[DFT-PBEsol] Al1 As3 Ga1 In1 [P3m1, trigonal]: reciprocal of the direction-averaged inverse hole effective mass = 0.083 m_e
[DFT-PBE] Mo2 S1 Se2 Te1 [P2₁/m, monoclinic], two-dimensional crystal, 1 layer: reciprocal of the direction-averaged inverse hole effective mass = 0.654 m_e
[DFT-PBEsol] La2 Nb1 O8 Ta1 [P2, monoclinic]: reciprocal of the direction-averaged inverse hole effective mass = 1.870 m_e, highest Gamma-point phonon wavenumber of the calculated cell = 778.6 1/cm
[DFT-PBEsol] Cl3 H1 K2 Na2 [I4/mmm, tetragonal] (remark: doubtful): reciprocal of the direction-averaged inverse hole effective mass = 3.506 m_e
[LAK] GaAlInP2As [Cm]: reciprocal of the direction-averaged inverse hole effective mass = 0.279 m_e
[DFT-PBEsol] B4 Rb4 S3 Se9 [P1, triclinic]: reciprocal of the direction-averaged inverse hole effective mass = 1.068 m_e, formation energy referenced to the P21/c phases of RbBSe₃ and RbBS₃ = 0.528 meV/atom
[DFT-r2SCAN] In2 Mg1 Se4 [R-3m, rhombohedral], two-dimensional crystal, 1 layer: reciprocal of the direction-averaged inverse hole effective mass = 1.151 m_e
[DFT-r2SCAN] B2 N1 P1 [P3m1, trigonal]: reciprocal of the direction-averaged inverse hole effective mass = 0.310 m_e
[DFT-PBEsol] Sc2In2AlN5 [C2/m] (remark: doubtful): reciprocal of the direction-averaged inverse hole effective mass = 0.709 m_e
[DFT-PBEsol] Mg2Be4P3N [Cm]: reciprocal of the direction-averaged inverse hole effective mass = 0.402 m_e, formation energy referenced to the P-3m1 phases of MgBe₂N₂ and MgBe₂P₂ = 156.2 meV/atom
[r2SCAN+D3(BJ)] C1 Ge2 O2 [I-4m2, tetragonal], two-dimensional crystal, 1 layer (remark: doubtful): reciprocal of the direction-averaged inverse hole effective mass = 0.627 m_e
[DFT-PBE] Ag1 Li2 Nb1 S4 [P-42m, tetragonal] (remark: doubtful): reciprocal of the direction-averaged inverse hole effective mass = 1.538 m_e
[DFT-r2SCAN] Al1 As3 In4 P2 [Cm, monoclinic]: reciprocal of the direction-averaged inverse hole effective mass = 0.148 m_e
[DFT-r2SCAN] MgZn3O4 [Cm]: reciprocal of the direction-averaged inverse hole effective mass = 0.812 m_e
[DFT-PBEsol] Cl12 Cs1 Sn2 Tl3 [P-4m2, tetragonal] (remark: doubtful): reciprocal of the direction-averaged inverse hole effective mass = 1.611 m_e
[DFT (LDA)] Br4 Hf1 [P2/c, monoclinic] (remark: doubtful): reciprocal of the direction-averaged inverse hole effective mass = 1.131 m_e